DFT results

Calculations on intermetallic Ni3Sn7 in No. 229 with r2SCAN yield a spread of the superconducting gap over the Fermi surface in r2SCAN of 23 %, a coherence length without defects in r2SCAN of 91 nm, a London penetration depth without defects in r2SCAN of 66 nm, a product of λ and the phonons' mean square energy in r2SCAN of 93 meV² and a logarithmic mean energy of the phonons that couple of 8.0 meV.
With r2SCAN+rVV10, we obtain for CuBe2GaTe4 (copper beryllium gallium telluride) in No. 121 a lattice thermal conductivity along a at 300 K by the Boltzmann equation in r2SCAN of 22.59 W/(m K), a lattice thermal conductivity along b at 300 K by the Boltzmann equation in r2SCAN of 22.59 W/(m K), a lattice thermal conductivity along c at 300 K by the Boltzmann equation in r2SCAN of 18.94 W/(m K), a free path beyond which half of the heat is carried at 300 K by the Boltzmann equation in r2SCAN of 161.6 nm, a mean lattice thermal conductivity with one isotope of each element at 300 K by the Boltzmann equation in r2SCAN of 22.73 W/(m K) and a share of the heat-carrying phonons' scattering that is by four-phonon collisions in r2SCAN with dispersion forces at 300 K of 11.2 %.
With r2SCANh, we obtain for ScV2O6 (scandium vanadium oxide) in No. 8 an energy of formation of -2.96 eV per atom.
Calculations on Mg5Ga2 in Ibam (wavelength: 633, thickness: 10) with r2SCAN yield a least plasma energy over polarisations of 5.01 eV, a ratio of the second-greatest to the greatest of the three principal plasma energies of 0.96, a reflectance at 633 nm of 75 %, a plasmonic quality −ε1/ε2 at 633 nm of 0.55, a lightness L* of 90 and a redness a* of 1.
Calculations on Mg3NiSi3 (magnesium nickel silicide) in No. 12 with r2SCAN with the coupling to phonons yield a Sommerfeld coefficient γ in r2SCAN, with any correction for spin-orbit coupling of 6.65 mJ/(mol K²).
Calculations on Sc3Hf2Sb3 (scandium hafnium antimonide) in No. 193 with r2SCAN+rVV10 yield a density of 8.02 g/cm³, an energy above competing phases of 29 meV/atom, a cohesive energy of 5.14 eV/atom and a states at Fermi level of 0.48 per eV per atom.
Calculations on GaAlP2 in P-4m2 with r2SCAN yield a lattice thermal conductivity in its best direction at 300 K by the Boltzmann equation in r2SCAN of 57.20 W/(m K).
Calculations on intermetallic Nb2CuAl3 in No. 166 with r2SCAN+rVV10 yield an energy of formation of -0.48 eV per atom.
Calculations on intermetallic SrCaPb in No. 62 with HSE06 yield a computed least direct gap of 0.58 eV.
Calculations on Sc2Tc3Si4 in P21/c with r2SCAN yield a density of 6.14 g/cm³, an energy above competing phases of -112 meV/atom, a cohesive energy of 5.87 eV/atom and a states at Fermi level of 0.50 per eV per atom.
Calculations on Mg2In2Se5 (magnesium indium selenide) in No. 164 with r2SCAN's bands fitted to HSE06's (with spin-orbit coupling) yield a band gap of the bands used, in HSE06 with spin-orbit coupling of 1.32 eV.
With r2SCAN+U, we obtain for V4O9 (vanadium oxide) in No. 62 (remark: the magnetic order is undecided) a largest atomic moment of 0.68 μB, a magnetisation of 0.15 T, a size of the spin polarisation at Fermi level of 100 % and a lead of parallel spins over the best other order of 3 meV per magnetic atom.
With optB86b-vdW, we obtain for Sr2RhGe in R3m a computed band gap of 0.00 eV.
Calculations on MgGeTeO6 in No. 163 with HSE06 yield a computed least direct gap of 4.83 eV.
Calculations on RuAl3 in P42/mnm with r2SCAN yield a net moment of 0.00 μB per atom.
Calculations on NiTi3S6 (nickel titanium sulfide) in No. 148 with r2SCAN yield an energy of formation of -1.40 eV per atom.